Calculated properties

ordered Sc0.5In0.5N [R3m], uniaxially strained by -0.75% along [0001]
functional: r2SCAN
volume: 15 Å³ per atom

Zn3Au2CuPd6 [Cmmm], under 10 GPa
functional: r2SCAN
remark: without LO-TO splitting
top zone-centre optical mode: 244 cm^-1

alpha-Ti, biaxially strained by +2.4% in the (10-10) plane, cell otherwise fixed
functional: GFN1-xTB (tight binding)
wavenumber of the lowest-lying optical phonon at the Brillouin zone centre (negative if imaginary): 144.0 cm^-1

Li2RbCs3P2 [Pm]
functional: LDA
volume: 31 Å³ per atom

Ni3IrTi2 [R-3m]
functional: PET-OMat-S (machine-learned potential)
shear modulus (VRH average): 95.30 GPa
Young's modulus (Voigt–Reuss–Hill average): 247.7 GPa
C11: 332.3 GPa
C12: 140.6 GPa
C13: 137.0 GPa
C33: 357.9 GPa

ZnN2 [P6/mmm]
functional: AM05
calculated VBM–CBM gap: 0.0 eV

Li4Pt2Ba [I4/mmm], fixed BaPt2Au4 cell
functional: HSE06
DOS near E_F (about ±0.2 eV): 0.443 states/eV per atom

AlTa2 [P63/mmc]
functional: PBEsol
remark: without LO-TO splitting
top zone-centre optical mode: 357 cm^-1